DFT results

We ran LDA+U on Ti2LaNaO6 [P4/mmm, tetragonal] (remark: doubtful) and found that its conduction-band effective mass is 0.68 mₑ.
We ran PET-MAD-S 1.6 (machine-learned potential) on GeSi3 [P2/m] (+2.4% biaxial strain in the (001) plane) and found that its lowest zone-center optical phonon frequency (negative if imaginary) is 89.94 cm⁻¹.
We ran vdW-DF-C09 on GaIn3P2As2 [R3m, rhombohedral] and found that its ΔEf is -0.2 eV/atom.
When CrAgSeTe [R3m, rhombohedral] (at 8 GPa) is calculated with r²SCAN, the near-Fermi-level density of states (DOS, window half-width ≈ 0.2 eV) is 0.264 states/eV per atom, the average electron speed at the Fermi level is 4.592 10⁵ m/s, the spin polarization near the Fermi level is 94.16 % and the highest spin moment of any atom is 3.246 μB.
We ran GGA-PBEsol on GeZrO4 [P-4m2, tetragonal] and found that its ΔEf is -2.4 eV/atom.
We ran GGA-PBEsol on CrNbN2 [P4/mmm] (spins ferromagnetic) and found that its unit-cell parameter a is 3.026 angstrom, its c-axis lattice parameter is 4.217 angstrom, its mass density is 7.435 g/cc and its mean distance to the closest neighbouring atom is 2.109 angstrom.
When ordered Hg0.5Zn0.5O [R3m, rhombohedral] is calculated with PET-OMAD-S (machine-learned potential) (remark: without LO-TO splitting), the highest optical phonon frequency at Γ is 545 cm⁻¹.
When ordered Sn0.75Ge0.25O2 [I-42m, tetragonal] is calculated with GGA-PBE, the mass density is 6.840 g/cc, the mean distance to the closest neighbouring atom is 1.947 angstrom, the unit-cell parameter a is 4.991 angstrom and the c-axis lattice parameter is 10.85 angstrom.
We ran HSE06@PBE on ordered ZnSe0.5Te0.5 [R3m, rhombohedral] and found that its theoretical VBM–CBM gap is 1.3 eV. In the lab, ZnSe0.5Te0.5 (alloy, F-43m) shows a band gap of 2.12 eV.
We ran optB86b-vdW on AlGaN2 [P3m1] (-1.5% uniaxial strain along [1-100], other dimensions held) and found that its theoretical VBM–CBM gap is 2.8 eV.
When AlYO3 [R32, rhombohedral] (-1.2% uniaxial strain along [1-100]) is calculated with r²SCAN, the theoretical smallest valence-to-conduction band gap at the same k-point is 5.040 eV.
When Ni2Co2GeSi3 [Pm, monoclinic] (+3% biaxial strain in the (001) plane) is calculated with GGA-PBE, the lattice strain perpendicular to the (001) planes is -2.707 %.
We ran PET-OMat-S (machine-learned potential) on ordered Ga0.2Al0.8N [R3m, rhombohedral] and found that its bulk modulus B0 is 186 GPa.
When AlBNAs [P-6m2, hexagonal] (+0.5% biaxial strain in the (0001) plane) is calculated with PBE+D3, the volume is 16 Å³/atom.
We ran rVV10 on In2Cu2AgNi [P-6m2, hexagonal] and found that its theoretical VBM–CBM gap is 0.0 eV.
We ran GGA-PBEsol on SbGaAs2 [Pm, monoclinic] and found that its theoretical VBM–CBM gap is 0.0 eV.